Computed values

VW2Si6 in C222; r2SCAN meta-GGA; nearest-neighbour spacing d(Si–Si): 2.48 Å; distance between the nearest vanadium and silicon atoms: 2.50 Å; distance between the nearest tungsten and silicon atoms: 2.54 Å
MgRu2Al2 in P4/mbm; r2SCAN meta-GGA; distance between the nearest ruthenium and aluminum atoms: 2.53 Å; distance between the nearest magnesium and aluminum atoms: 2.70 Å
AuAsSe4 in #2; r²SCAN+rVV10; distance between the nearest arsenic and selenium atoms: 2.33 Å; distance between the nearest gold and selenium atoms: 2.48 Å
Sc8As3PSe4 in R-3m; r2SCAN meta-GGA; distance between the nearest scandium and phosphorus atoms: 2.63 Å; distance between the nearest scandium and arsenic atoms: 2.68 Å; distance between the nearest scandium and selenium atoms: 2.78 Å
La3Zn2In in Cmmm; r2SCAN meta-GGA; distance between the nearest lanthanum and zinc atoms: 3.23 Å; distance between the nearest lanthanum and indium atoms: 3.32 Å
HfTa2Fe3 in P4/mmm; r2SCAN meta-GGA; distance between the nearest tantalum and iron atoms: 2.60 Å; distance between the nearest hafnium and iron atoms: 2.78 Å
Pu2Ir5B4 in #69; r2SCAN meta-GGA; distance between the nearest iridium and boron atoms: 2.12 Å; distance between the nearest plutonium and boron atoms: 3.03 Å
C14H20FNOS in #4; r²SCAN+rVV10; distance between the nearest carbon and hydrogen atoms: 1.08 Å; distance between the nearest carbon and fluorine atoms: 1.35 Å; nearest-neighbour spacing d(C–C): 1.38 Å; distance between the nearest carbon and nitrogen atoms: 1.48 Å; distance between the nearest oxygen and sulfur atoms: 1.49 Å
Sc2TiAuN in #123; r2SCAN meta-GGA; distance between the nearest titanium and nitrogen atoms: 2.07 Å; distance between the nearest scandium and nitrogen atoms: 2.18 Å; distance between the nearest scandium and gold atoms: 3.01 Å
Ta4Ru5Al in P4/mmm; r2SCAN meta-GGA; distance between the nearest ruthenium and aluminum atoms: 2.64 Å; distance between the nearest tantalum and ruthenium atoms: 2.67 Å
K3SrAm2O6 in #12; r2SCAN meta-GGA; distance between the nearest americium and oxygen atoms: 2.28 Å; distance between the nearest strontium and oxygen atoms: 2.52 Å; distance between the nearest potassium and oxygen atoms: 2.71 Å
CaScTiIr2 in #119; r2SCAN meta-GGA; nearest-neighbour spacing d(Ir–Ir): 2.57 Å; distance between the nearest scandium and iridium atoms: 2.61 Å; distance between the nearest titanium and iridium atoms: 2.61 Å; distance between the nearest calcium and iridium atoms: 3.28 Å
BaCu5Al2 in #71; r2SCAN meta-GGA; nearest-neighbour spacing d(Cu–Cu): 2.36 Å; distance between the nearest copper and aluminum atoms: 2.42 Å; distance between the nearest barium and copper atoms: 3.27 Å
TaW5 in #12; r2SCAN meta-GGA; nearest-neighbour spacing d(W–W): 2.72 Å; distance between the nearest tantalum and tungsten atoms: 2.78 Å
CaCr6Ge6 in Amm2; r2SCAN meta-GGA; nearest-neighbour spacing d(Ge–Ge): 2.53 Å; distance between the nearest chromium and germanium atoms: 2.56 Å; nearest-neighbour spacing d(Cr–Cr): 2.58 Å; distance between the nearest calcium and germanium atoms: 2.87 Å
YScZr in #12; r2SCAN meta-GGA; distance between the nearest scandium and zirconium atoms: 3.15 Å; distance between the nearest yttrium and scandium atoms: 3.34 Å